Calculated properties

DFT (r2SCAN) gives a neutral Y-on-Au antisite defect in Y2AuZn5 in P2_1/m (32-atom cell) a mean outward NN displacement Δr around the defect of 0.119 Å and a largest host-atom relaxation distance of 0.537 Å.